At the r2SCAN level, Mn3B4 (Immm) (at 4 GPa) shows a first-shell Mn bond distance (max.) of 2.351 Å and a relative volume change of -1.655 %.

According to r2SCAN, orthorhombic TiMnAgS4 (Imma) (-1.5% equibiaxial strain in (001)) has a first-shell Mn bond distance (max.) of 2.668 Å and a (001) out-of-plane strain of 2.401 %.

At the PBEsol level, orthorhombic Ga3Co4Mn (Pmmm) shows a first-shell Mn bond distance (max.) of 2.881 Å.

At the r2SCAN level, orthorhombic Mn2SrN3 (Cmcm) (-1.5% equibiaxial strain in (010)) shows a first-shell Mn bond distance (max.) of 1.909 Å and a (010) out-of-plane strain of 1.640 %.

At the PBEsol level, HfMnCoPt (Pmmm) (-0.5% biaxial strain in the (001) plane) shows a first-shell Mn bond distance (max.) of 2.799 Å and a (001) out-of-plane strain of 0.525 %.

According to PBEsol, monoclinic Mn5B2 (C2/c) (uniaxially strained by +3% along [010]) has a first-shell Mn bond distance (max.) of 2.126 Å and an average strain perpendicular to the loading direction of -0.919 %.

At the r2SCAN level, MnFeGe (Pmmn) (at 4 GPa) shows a first-shell Mn bond distance (max.) of 3.138 Å and a relative volume change of -2.893 %.

According to PBEsol, MnFe2 (Fmmm) (+0.8% biaxial strain in the (001) plane) has a first-shell Mn bond distance (max.) of 2.414 Å and a (001) out-of-plane strain of -0.572 %.

At the PBEsol level, YMn3Ga9 (C2/m) (+1.5% uniaxial strain along [001]) shows a first-shell Mn bond distance (max.) of 2.703 Å and an average strain perpendicular to the loading direction of -0.528 %.

According to PBEsol, orthorhombic Al5Fe6Mn (Cmmm) (-2% equibiaxial strain in (001)) has a first-shell Mn bond distance (max.) of 2.415 Å and a (001) out-of-plane strain of 2.049 %.

According to PBEsol, orthorhombic Fe3Mn13 (Amm2) (+1.2% equibiaxial strain in (100)) (remark: doubtful) has a first-shell Mn bond distance (max.) of 2.536 Å and a (100) out-of-plane strain of -1.251 %.

At the PBEsol level, orthorhombic Au5Mn (Pmmn) (+1.2% equibiaxial strain in (100)) shows a first-shell Mn bond distance (max.) of 2.981 Å and a (100) out-of-plane strain of -1.869 %.

According to r²SCAN+rVV10, monoclinic C5Cl3MnO5Sn (P2_1/c) (+2% equibiaxial strain in (001)) has a first-shell Mn bond distance (max.) of 1.856 Å.

According to r2SCAN, orthorhombic Al6Mn (uniaxially strained by -1.6% along [010]) has a first-shell Mn bond distance (max.) of 2.604 Å and an average strain perpendicular to the loading direction of 0.401 %.

According to PBEsol, orthorhombic CoPtFe5Mn (Amm2) (P = 7.5 GPa) has a first-shell Mn bond distance (max.) of 2.981 Å and a relative volume change of -3.527 %.

According to PBEsol, orthorhombic Co3Mn2Si (Cmmm) (+3% equibiaxial strain in (001)) has a first-shell Mn bond distance (max.) of 2.880 Å and a (001) out-of-plane strain of -2.990 %.

At the PBEsol level, Mn3Al5 (Cmmm) (+1.5% biaxial strain in the (001) plane) shows a first-shell Mn bond distance (max.) of 2.760 Å and a (001) out-of-plane strain of -1.266 %.

According to r2SCAN, Ti5CrMn6 (Immm) has a first-shell Mn bond distance (max.) of 3.063 Å.

According to r2SCAN, orthorhombic Mn6B2Si (Immm) has a first-shell Mn bond distance (max.) of 2.680 Å.

According to r2SCAN, monoclinic CoFe5MnGe (P2/m) (+3% equibiaxial strain in (100)) has a first-shell Mn bond distance (max.) of 2.980 Å and a (100) out-of-plane strain of -1.201 %.

At the rVV10 level, monoclinic TaMnSe3 (P2_1/m) (P = 4 GPa) shows a first-shell Mn bond distance (max.) of 2.994 Å and a relative volume change of -7.612 %.

At the r2SCAN level, monoclinic NiMnZr8 (C2/m) (uniaxially strained by -1.5% along [010]) shows a first-shell Mn bond distance (max.) of 2.822 Å and an average strain perpendicular to the loading direction of 0.464 %.

According to r2SCAN, orthorhombic Ni3MnFe (Cmcm) has a first-shell Mn bond distance (max.) of 2.704 Å.

According to PBEsol, orthorhombic CuMn3 (Pmmn) (uniaxially strained by -1.5% along [001]) (remark: doubtful) has a first-shell Mn bond distance (max.) of 2.517 Å and an average strain perpendicular to the loading direction of 0.589 %.